Calculated properties

r2SCAN run on tetragonal PtCu2Ag (I-4m2) finished: volume = 14.0 Å³/atom
PET-OMat-S (machine-learned potential) run on trigonal Mn5Ge (P-3m1) finished: lowest optical phonon at the zone centre (negative if imaginary) = 160.6 cm⁻¹
rev-vdW-DF2 run on monoclinic Pb2Sn2STe2Se (Pm) (remark: without LO-TO splitting) finished: highest zone-center phonon = 235 cm-1
PET-MAD-S 1.6 (machine-learned potential) run on Y3AuCu2 (P4/mmm) finished: elastic constant C44 = 31.95 GPa, Poisson's ratio (Hill average) = 0.310, longitudinal speed of sound in a polycrystal = 3.933 km/s, transverse speed of sound in a polycrystal = 2.065 km/s, elastic Debye temperature = 246.9 K
LDA run on hexagonal NiRu3Mo2 (P-6m2), +6.75% shear strain between [11-20] and [1-100] finished: magnetic moment = 0.00 μB/atom
mBEEF run on trigonal Zr3SeTe5 (P3m1), -0.8% biaxial strain in the (0001) plane finished: theoretical band gap = 0.00 eV
HSE06 run on orthorhombic TaB (Cmcm), +1.5% uniaxial strain along [001] finished: density of states within about 0.2 eV of the Fermi level = 0.186 states/eV per atom, mean Fermi velocity = 7.292 10⁵ m/s, energy relative to the unstrained cell = 3.838 meV/atom, uniaxial stress, positive in tension = 7.390 GPa
PBEsol run on tetragonal Mg2KRbSb2 (P4mm) finished: electron effective mass = 0.28 m_e
GLLB-SC run on antiperovskite K3OBr finished: electron effective mass = 0.48 m_e
PBEsol run on tetragonal AgRb5SOTe (P4mm) finished: elastic constant C11 = 27.37 GPa, elastic constant C12 = 5.96 GPa, elastic constant C13 = 12.58 GPa, elastic constant C33 = 33.40 GPa, elastic constant C44 = -0.06 GPa
N12-SX run on rhombohedral Al2O3 (R3m), +3% biaxial strain in the (0001) plane, other dimensions held finished: theoretical smallest direct gap = 5.911 eV [experiment: unstrained Al2O3 (corundum, R-3c): band gap 9.1 eV (300 K, normal-incidence specular reflectance)]
r2SCAN run on CaMgZn2Cd (I-4m2) finished: formation energy = -0.22 eV/atom